Crystal & Symmetry & Functional & Unsigned quadrupole coupling constant (QCC) of La [MHz] & Highest pure quadrupole resonance frequency of lanthanum [MHz] & Zirconium electric field gradient (V$_{zz}$) [×10²¹ V/m²] & η of the EFG at Zr & Unsigned quadrupole coupling constant (QCC) of Zr [MHz] & Highest pure quadrupole resonance frequency of zirconium [MHz] \\
\hline
K3La3ZrSe8 & R-3m & r2SCAN+rVV10 & 30.8 & 6.60 & 0.36 & 0.00 & 1.51 & 0.454 \\